Task: estimate the PBEsol result for BiVCl₆ (R3̄) (+2% uniaxial strain along [0001]).
Answer: V/N 24.2 A^3/atom

Task: estimate the rev-vdW-DF2 result for HfTiBr₆ (P3̄1m) (+1.5% biaxial strain in the (11-20) plane) (remark: doubtful: the k-mesh, or the interpolation on it, may be too coarse).
Answer: largest on-site spin moment 0.522 μB

Task: estimate the r²SCAN result for Cd₂Mg₄Se₃Te₃ (P3m1).
Answer: theoretical E_gap 1.22 eV

Task: estimate the r²SCAN result for WIr₄ (I4/m) (on the lattice of WPt4).
Answer: average distance from each atom to its closest neighbor 2.736 Å and average Ir-site bond length (12 nearest neighbors) 2.789 Å